* Ru(0001), with a quarter layer of O in hcp hollows (2×2), C atom (bonded to 3 H and C; one of 3 alike) of intact adsorbed tBuOH, coverage 0.99 per nm²: r2SCAN ΔSCF on r2SCAN+rVV10 geometries (remark: not checked against measurements) initial-state part of the C 1s shift (relative to C bonded to 3 H and C in gaseous tBuOH, after adding the adsorbate-free surface's work function) 1.06 eV
* Co(0001) (clean surface), C atom (bonded to 3 H and C) of intact adsorbed acetic acid, adsorbate coverage of 1.19 per nm²: r2SCAN ΔSCF on r2SCAN+rVV10 geometries (remark: not checked against measurements) initial-state contribution to the C 1s core-level shift relative to C bonded to 3 H and C in gas-phase AcOH (work function of the adsorbate-free surface added) 1.62 eV